Relaxed structures from a DFT study of one H2O molecule on free-standing monolayer 1H-MoS2 with a hole of one ring (three Mo and three S columns)

They can include metastable forms, forms that only their symmetry keeps from distorting, and reference structures, such as a clean host or a free molecule. Many lattices were held, and may come from another functional. Learned potentials proposed many of the starting structures, and made any amorphous part.

A sheet (2 H, 24 Mo, 1 O and 48 S atoms), relaxed in r2SCAN+rVV10:
75
Lattice="14.2902 8.2505 0 -14.2902 8.2505 0 0 0 17" pbc="T T F"
S -3.134 3.571 6.926
S 3.18 3.572 6.929
S -1.563 6.33 6.933
S 1.61 6.329 6.935
S -7.959 6.406 6.948
S -4.748 6.375 6.931
S 4.795 6.375 6.932
S 8.004 6.405 6.946
S -9.562 9.144 6.941
S -6.327 9.142 6.934
S -3.151 9.128 6.928
S 0.023 9.113 6.929
S 3.198 9.127 6.928
S 6.373 9.141 6.932
S 9.606 9.143 6.937
S -7.903 11.889 6.942
S -1.529 11.926 6.924
S 1.577 11.925 6.925
S 7.949 11.889 6.94
S 0.023 3.425 6.972
S -11.278 6.512 7.037
S -4.691 11.919 6.951
S 4.739 11.919 6.951
S -2.969 14.762 7.032
Mo -1.528 4.449 8.48
Mo -4.728 4.541 8.487
Mo 1.573 4.45 8.483
Mo 4.775 4.542 8.489
Mo -9.59 7.318 8.502
Mo -6.338 7.305 8.493
Mo -3.15 7.284 8.485
Mo 0.023 7.266 8.479
Mo 3.197 7.283 8.486
Mo 6.385 7.305 8.493
Mo 9.636 7.318 8.499
Mo -7.92 10.045 8.492
Mo 7.966 10.045 8.49
Mo -11.1 10.056 8.487
Mo -4.729 10.06 8.491
Mo -1.563 10.057 8.476
Mo 1.61 10.056 8.476
Mo 4.776 10.059 8.491
Mo 11.144 10.054 8.483
Mo -6.304 12.817 8.496
Mo 0.025 12.795 8.477
Mo 6.351 12.817 8.496
Mo -3.081 12.88 8.501
Mo 3.129 12.878 8.503
O 0.028 14.776 9.206
H -0.812 15.076 9.638
H 0.868 15.077 9.639
S 0.023 3.425 9.995
S -3.126 3.573 10.04
S 3.173 3.575 10.042
S -1.558 6.329 10.028
S 1.604 6.33 10.03
S -7.951 6.403 10.047
S -4.74 6.374 10.045
S 4.788 6.375 10.046
S 7.999 6.403 10.045
S -3.139 9.129 10.042
S 0.023 9.115 10.027
S 3.186 9.129 10.042
S 6.374 9.142 10.05
S -9.563 9.155 10.043
S 9.609 9.153 10.04
S -7.908 11.889 10.042
S -4.697 11.913 10.041
S -1.521 11.92 10.037
S 1.568 11.919 10.038
S 4.746 11.912 10.042
S 7.955 11.888 10.04
S -6.326 9.143 10.051
S -3.021 14.729 10.07
S 3.071 14.724 10.076

A sheet (2 H, 24 Mo, 1 O and 48 S atoms), relaxed in r2SCAN+rVV10:
75
Lattice="14.2902 8.2505 0 -14.2902 8.2505 0 0 0 17" pbc="T T F"
S -0.017 3.504 6.925
S -4.776 6.415 6.943
S -1.589 6.375 6.947
S -3.171 9.17 6.947
S 3.165 9.161 6.944
S 6.354 9.174 6.948
S 9.587 9.177 6.95
S 4.724 11.942 6.948
S 3.024 14.739 6.927
S -3.167 3.608 6.951
S 3.163 3.611 6.962
S -6.364 3.674 6.952
S 6.362 3.676 6.969
S -7.991 6.442 6.955
S 1.58 6.364 6.954
S 4.77 6.408 6.953
S 7.987 6.439 6.963
S 11.296 6.526 6.997
S -9.585 9.189 6.962
S -6.359 9.181 6.953
S -0.003 9.156 6.952
S -4.723 11.952 6.963
S -1.553 11.968 6.95
S 1.54 11.958 6.951
H 0.775 1.422 7.378
H -12.676 8.217 7.379
O 1.458 0.846 7.809
Mo 3.178 1.838 8.525
Mo -1.562 4.5 8.493
Mo 1.552 4.482 8.496
Mo -4.76 4.584 8.502
Mo 4.756 4.581 8.521
Mo 7.966 4.602 8.515
Mo -6.368 7.339 8.504
Mo -3.178 7.322 8.5
Mo -0.006 7.304 8.498
Mo 3.17 7.32 8.504
Mo 6.364 7.342 8.508
Mo -9.634 7.358 8.497
Mo 9.63 7.354 8.51
Mo -7.948 10.084 8.521
Mo -4.753 10.095 8.508
Mo -1.59 10.097 8.504
Mo 1.587 10.09 8.502
Mo 4.75 10.092 8.501
Mo 7.948 10.08 8.504
Mo 11.11 10.078 8.506
Mo -0.011 12.835 8.507
Mo 6.321 12.848 8.499
Mo -3.11 12.918 8.509
Mo 3.114 12.902 8.495
S -0.022 3.443 9.963
S -7.997 6.441 10.046
S -1.588 6.368 10.046
S 1.577 6.358 10.046
S 11.293 6.524 10.019
S 4.72 11.945 10.047
S 2.97 14.764 9.964
S -3.159 3.614 10.053
S 3.155 3.62 10.075
S -6.365 3.677 10.052
S 6.367 3.679 10.067
S -4.773 6.414 10.061
S 4.767 6.422 10.067
S 7.986 6.445 10.058
S -9.581 9.178 10.075
S -6.348 9.172 10.067
S -3.168 9.164 10.061
S -0.002 9.153 10.052
S 3.166 9.163 10.061
S 6.351 9.18 10.062
S 9.587 9.183 10.064
S -4.719 11.949 10.058
S -1.548 11.964 10.065
S 1.548 11.961 10.054
